Simulation summary

HSE06 on r2SCAN geometries run on a-InGaZnO₄ (cooling rate 3 K/ps), O atom (bonded to 2 Ga and 1 Zn; 1.51 Å from the defect) at interstitial H (charge -1; as a hydroxyl; nearest metals Ga at 2.4 Å, Zn at 2.6 Å, Ga at 2.6 Å, In at 2.7 Å and In at 2.9 Å) (remark: such values missed their lab check; a learned potential made the glass; metals trap two of the electrons, and in HSE06 such forms are almost never as stable as charge +1; includes a lasting rearrangement of the glass) finished: C_Q(¹⁷O) = 3.86 MHz
r2SCAN with semicore states run on amorphous In-Ga-Zn-O (In:Ga:Zn = 10:1:1), O atom (bonded to 2 In, 1 Ga and 1 Zn at 1.86 to 2.57 Å), quenched, defect-free, sample ID 1 (remark: such values missed their lab check; a learned potential made the glass) finished: C_Q(¹⁷O) = 2.35 MHz